DFT results

[optB88-vdW//rev-vdW-DF2] reaction IrCp(CO)2* → Ir(CO)2* + (Cp)* on Ir(100) (remark: the same calculation in rev-vdW-DF2 missed its lab check; an adsorbate's ring lies on the surface, and has nearly left its metal; it probably has a faster way to split): Ea from the adsorbed reactant = 0.64 eV
[optB88-vdW//rev-vdW-DF2] dissociation of adsorbed N2O into adsorbed NO and N on the Ru(0001) surface precovered with 1.9 MeCp ligands per nm², surface cell area 1.59 nm² (remark: the same calculation in rev-vdW-DF2 missed its lab check on clean surfaces' barriers): Ea from the adsorbed reactant = 0.14 eV, Ea,rev (from separately adsorbed products) = 2.31 eV, ETS relative to the gas-phase reactant = -1.26 eV
[r2SCAN+rVV10//rev-vdW-DF2] reaction Rh(EtCp)(cod)* → Rh(cyclo[CH2CH2CHCHCH2CHCHCH])(EtCp)* + H* on Rh(211) precovered with 7.3 CO per nm², 1.78 nm² cell, cod: 1,5-cyclooctadiene (remark: the same calculation in rev-vdW-DF2 missed its lab check on clean surfaces' barriers; the saddle has no imaginary mode on a rigid slab; the slab's lower magnetic state isn't used): Ea from the adsorbed reactant = 1.11 eV, ETS relative to the gas-phase reactant = -1.63 eV, ETS(covered) − ETS(clean), both relative to the gas phase = 1.74 eV